Calculated properties

r²SCAN run on DyNaK2F6 (I4/m) finished: mean electron mass = 0.56 electron masses
r²SCAN run on RuPuSrO6 (P-31c) finished: mean electron mass = 11.00 electron masses
r²SCAN run on PuLi2K2O4 (C2/m) finished: mean electron mass = 25.00 electron masses
r2SCAN+rVV10 run on NaAg2SnCl8 (P2/m) finished: mean electron mass = 4.90 electron masses